Calculated properties

WSeS [C2/m], sheet, 2 layers by HSE06@PBE => CBM depth below vacuum 3.4 eV